Calculated properties

crystal; symmetry; theory; remark; E_form [eV/atom]
NiAuCo2In2; P3m1; BLYP; -; 0.2
Ti3NiSi4; Pm; DFT-PBE; doubtful: it includes the strain energy of another functional's geometry; -0.5
YCo2Si2; I4/mmm, no. 139; BLYP; doubtful: it includes the strain energy of another functional's geometry; -0.6
AgZrS2; R3m; DFT-r2SCAN; -; -1.2